1. P21/c Mg3P2O8(011) on P21 HfZrO4(10-2) [ferroelectric hafnia (210)]: r2SCAN+rVV10 work of interfacial separation 1.27 J m-2, minimum interfacial distance 1.90 Å, interfacial dipole shift -0.255 eV
2. film of CuCrO2(1-102) on KZnF3(100): r2SCAN+rVV10 work of interfacial separation 1.50 J m-2, minimum interfacial distance 1.91 Å, interfacial dipole shift 0.910 eV